[LAK on r2SCAN geometries] P-4m2 phase of InAlP₂ with carbon substituted for 6.25% of its indium atoms (6.8×10²⁰ dopants per cm³), ordered alloy, periodic neutral dopants, undoped r2SCAN lattice parameters, site sym. m, w/o SOC (remark: not checked against measurements; another form is close in energy, and other methods may prefer it; one dopant per cell can't show mixed charge states): host-band free-carrier count per dopant = 0.00
[TASK on r2SCAN geometries] ZnTe (F-43m) with In on 3.12% of the Zn sites (5.6×10²⁰ cm⁻³), periodic array of neutral dopants, at the undoped r2SCAN+rVV10 lattice, no spin-orbit coupling (remark: not checked against measurements; one dopant per cell can't show mixed charge states): host-band free-carrier count per dopant = 0.00